Q: What does r2SCAN+rVV10 give for the dimer-reconstructed Si(100)-(2×1) surface, each dimer atom capped by one H, after uptake of 5.1 HCl nm⁻² (simulation cell with a 1.18 nm² cross-section parallel to the surface) (remark: a rebuilt layer, which a real surface needn't reach; this method missed its lab check on level shifts)?
A: The vacuum level shift relative to the unmodified surface, referenced to the electrostatic potential deep in the slab is 0.56 eV.

Task: estimate the LAK on r2SCAN geometries result for an O atom (bonded to 1 Ga and 2 Zn at 1.80 to 1.95 Å) in underdense amorphous InGaZnO₄ of density 5.24 g/cm³ (defect-free quenched configuration #3) (remark: such values missed their lab check; a learned potential made the glass; the sign means little, as η is near 1).
Answer: C_Q(¹⁷O) -3.36 MHz

Task: estimate the HSE06 hybrid DFT result for an interstitial Au atom (Auᵢ) in m-hafnium oxide (charge +2, spin 1/2, about Ci symmetry, nucleus: O with 3 Hf at 2.02 to 2.12 Å, 4.69 Å from the atom with the most spin, mean of 2 alike) (remark: this charge is never the stable one).
Answer: oxygen-17 hyperfine interaction tensor eigenvalue closest to zero -0.70 MHz, intermediate-magnitude principal value of the ¹⁷O hyperfine tensor -0.80 MHz, ¹⁷O HFC principal value Aii (greatest in magnitude) -3.39 MHz and core-polarization contribution to the ¹⁷O isotropic hyperfine coupling constant 0.66 MHz

Task: estimate the RPBE result for C40 NbSi2 in P6222 (remark: not checked against measurements).
Answer: resistivity–mean free path product for transport along a, constant-λ approximation 20.3 ×10⁻¹⁶ Ω m², ρλ along the c axis at constant λ 19.8 ×10⁻¹⁶ Ω m² and product of bulk resistivity and electron mean free path, averaged over current directions, with constant mean free path 20.2 ×10⁻¹⁶ Ω m²

Task: estimate the DFT-LDA result for polar orthorhombic ZrO₂ (space group 29) with cation-site Sc at 6.25% and compensating O vacancies on 1.56% of the O sublattice ((001) film, -3% biaxial strain, Zr₃₀Sc₂O₆₃ SQS cell, single domain, axis 1 = long axis, axis 3 ∥ P (fluorite reference)) (remark: not checked against measurements).
Answer: piezoelectric tensor element e31 0.27 C/m², piezoelectric tensor element e32 -2.10 C/m², piezoelectric tensor element e15 0.15 C/m² and piezoelectric tensor element e24 1.08 C/m²

Task: estimate the transition-state theory on optB88-vdW//r2SCAN+rVV10 result for bis(ethylcyclopentadienyl)ruthenium adsorbed on a full inhibitor layer of benzotriazole (bound by benzotriazole + OH* → C6H4N3* + H2O; 2.1 per nm²), less one molecule per cell, on amorphous SiO2 with 4.1 OH per nm² (1.45 nm² cell) (remark: not checked against measurements; a better pose may have been missed; one patch of a glass that a learned potential made; the reference layer relaxed to a lower form; the slab has a lower form; with estimated vibrations).
Answer: Arrhenius Ea for molecular desorption at 250 °C 1.05 eV, log10(k_des/s⁻¹) for molecular desorption at 150 °C 5.8, log10(k_des/s⁻¹) for molecular desorption at 250 °C 8.2 and log10(k_des/s⁻¹) for molecular desorption at 350 °C 9.8

Q: What does HSE06 on r2SCAN geometries give for an O atom (bonded to 4 Zn; to 1 Ga and 3 Zn without the defect; 2.65 Å from the defect) at an O vacancy (charge +2; the missing O was bonded to 1 Ga and 3 Zn; nearest metals Zn at 2.0 Å, Zn at 2.5 Å, Zn at 2.7 Å, Ga at 2.8 Å and Ga at 3.1 Å) in amorphous In-Ga-Zn oxide (In:Ga:Zn = 1:3:6) (remark: such values missed their lab check; a learned potential made the glass; includes a lasting rearrangement of the glass)?
A: The C_Q(¹⁷O) is -2.69 MHz.

Q: What does r2SCAN meta-GGA give for cation–anion codoped Pca2₁ HfO₂ (Ta on 12.5% of cation sites, N on 6.25% of anion sites) (at zero stress, single quasirandom Hf₂₈Ta₄O₆₀N₄ supercell without domain walls, tensor axes: 1 long axis, 3 along P (P = 0 in fluorite)) (remark: not checked against measurements)?
A: The d33 is -0.8 pm/V, the d31 is -4.7 pm/V, the d32 is -1.8 pm/V, the d15 is -4.3 pm/V, the d24 is 7.2 pm/V and the film piezoelectric modulus d33,f under substrate clamping, along c is -2.63 pm/V.

Task: estimate the harmonic transition-state theory on r2SCAN+rVV10//rev-vdW-DF2 result for Al(CH₃)₃Cl(a) → Al(CH₃)₃(a) + Cl(a) on the Rh(211) facet (remark: the same calculation in rev-vdW-DF2 missed its lab check on barriers; the saddle is mainly another motion than the bond's breaking; the slab's lower magnetic state isn't used; further bonds break past the saddle).
Answer: log10(k_rev/s⁻¹) at 300 °C, per site at unit coverages -0.7

Q: What does r2SCAN-D4//ωB97X-D3(BJ) give for P–Cl bond scission on electron attachment to gas-phase PCl giving P⁻ and neutral Cl (remark: not checked against measurements)?
A: The 0 K thermochemical threshold energy is 2.74 eV.

Q: What does rev-vdW-DF2//r2SCAN+rVV10 give for a full inhibitor layer of (dimethylamino)trimethylsilane (bound by SiMe3(NMe2) → SiC3H9* + C2H6N*) on Ru(0001)-(2×2)-O (0.25 ML, hcp sites) (surface cell area 1.76 nm², 1.1 molecules nm⁻²) (remark: r2SCAN+rVV10 missed its lab check on layers' densities and losses)?
A: The mean ΔE_rxn per molecule is -1.90 eV and the re-adsorption reaction energy of the least strongly bound molecule is -1.84 eV.

Task: estimate the LAK + Landauer transport result for the sulfur-containing Σ = 7 (321)[-111] symmetrical tilt boundary in face-centred cubic Ir (dopant on Ir site, 1.21 dopant atoms/nm²) (remark: the same calculation in r2SCAN missed its lab check on pure metals' clean boundaries; may not be converged).
Answer: segregation-induced change in GB specific resistance 0.005 fΩ m², RA product 0.822 fΩ m², electron reflection coefficient R (mean) 61.8 % and Landauer conductance divided by cross-sectional area 0.7524 ×10¹⁵ S/m²

Q: What does DLPNO-CCSD(T)/CBS//B3LYP-D4 plus ωB97M-V/SMD solvation give for the aqueous cleavage of the Si-Si bond of Si(SiH3)F2-SiH3 (a cluster model of silicon) by acid hydrolysis with H3O⁺ (3 further explicit waters, etchant at 1 mol/L, direct path with no adduct) (remark: this method missed its lab check; the change with temperature is unreliable; probably too high, as the hydronium must stay beside the bond)?
A: The log10(k_Eyring/s⁻¹) per bond at 80 °C with 1 mol/L etchant is -13.1 and the log10(k_Eyring/s⁻¹) per bond at 160 °C with 1 mol/L etchant is -10.1.

Task: estimate the PBE0-D3(BJ) on r2SCAN+rVV10 geometries result for the reaction Si-N + H2 → Si-H + H-N of one molecule with one Si-N bond in amorphous SiOCN with 11% H (modelled as Si40O40N18C10H14) (at one 1.71 Å bond picked as typical, with the attacked Si bonded to 1 O and 3 N, and the leaving N to 3 Si at angles of 117° and 135° to the bond) (remark: the glass is a bond-switching model; the attacked bond doesn't fully break).
Answer: computed zone-centre energy gap of the cell at the product geometry 6.00 eV

Q: What does DFT (PBEsol) give for Cr on Co's site in Co in Fm-3m (remark: the same calculation in RPBE missed its lab check)?
A: The isotropic elastic dipole (positive for lattice expansion) is -1.0 eV.

Q: What does PBE0-D3(BJ) give for the gas-phase reaction InCl2(NHiPr) → InCl2(NH2) + propene (remark: not checked against measurements)?
A: The one-step enthalpy of the transition state relative to the reactants at 298 K is 251.6 kJ mol⁻¹ and the molar entropy of activation for one step at 298 K and 1 bar is 1 J/(mol K).

Task: estimate the ωB97X-D3(BJ) result for the gas-phase reaction Al(CH₃)₃ + HI → Al(CH₃)₂I + CH₄.
Answer: reaction entropy change ΔS at 298 K and a pressure of 1 bar -5.3 J/(mol K) and ΣZPE(products) − ΣZPE(reactants) 14.3 kJ mol⁻¹

Task: estimate the CCSD(T)//PBE0-D3(BJ) result for the gas-phase reaction Bi(NEtMe)3 → Bi(NHMe)(NEtMe)2 + C2H4 (remark: not checked against measurements).
Answer: reaction enthalpy at 298 K 80.2 kJ mol⁻¹

Q: What does CCSD(T)//ωB97X-D3(BJ) give for the gas-phase dissociative electron attachment e⁻ + AlMe2(iPr) → AlMe2 + iPr⁻ (remark: not checked against measurements)?
A: The 0 K thermochemical threshold energy is 3.33 eV.

Q: What does r2SCAN-D4//ωB97X-D3(BJ) give for the gas-phase ion-pair formation e⁻ + ZnMe2(NCMe) → ZnMe(NCMe)⁺ + CH3⁻ + e⁻ (NCMe: acetonitrile) (remark: not checked against measurements)?
A: The 0 K thermochemical threshold energy is 7.89 eV.

Q: What does transition-state theory with Eckart tunneling on r2SCAN-D4//ωB97X-D3(BJ) give for the vapor-phase ligand metathesis of SiHCl₃ with TiCl₄ giving SiCl₄ and TiHCl₃ (remark: not checked against measurements)?
A: The decadic logarithm of the reaction rate constant in cm³ per molecule per second at 100 °C in the high-pressure limit is -31.9, the decadic logarithm of the reaction rate constant in cm³ per molecule per second at 200 °C in the high-pressure limit is -28.3, the decadic logarithm of the reaction rate constant in cm³ per molecule per second at 300 °C in the high-pressure limit is -25.9 and the decadic logarithm of the reaction rate constant in cm³ per molecule per second at 400 °C in the high-pressure limit is -24.2.

Q: What does rev-vdW-DF2//r2SCAN+rVV10 give for the reaction HfCl4 → HfCl3* + Cl* at a full inhibitor layer of 3-hexyne (bound by hexyne → C6H9* + ½ H2; 3.4 per nm²), less one molecule per cell, on clean W(110) (cell footprint 1.48 nm²) (remark: not checked against measurements)?
A: The ΔE_rxn (separated reactants → adsorbed products) is -1.74 eV.

Q: What does r2SCAN+rVV10 give for originally unterminated anatase TiO₂(101) in which 0.9 oxygen atoms per nm² have each been exchanged for 2 chlorine (simulation cell with a 1.16 nm² cross-section parallel to the surface)?
A: The valence band maximum of the slab relative to vacuum is -7.95 eV and the conduction band minimum of the slab relative to vacuum is -5.45 eV.

Q: What does r2SCAN meta-GGA give for the 13 non-hydroxyl O atoms (those within 4 Å of the defect) at interstitial H (charge +1; as a hydroxyl; nearest metals Ga at 2.4 Å, Ga at 2.5 Å, Zn at 2.8 Å, Zn at 2.9 Å and Zn at 3.3 Å) in amorphous Ga-Zn oxide (Ga:Zn = 2:1) (remark: not checked against measurements; a learned potential made the glass; includes a lasting rearrangement of the glass; without the cell's charged background, about 0.2 eV higher per unit of positive charge)?
A: The average initial-state O 1s BE shift vs. the same atoms in the defect-free cell is 0.15 eV.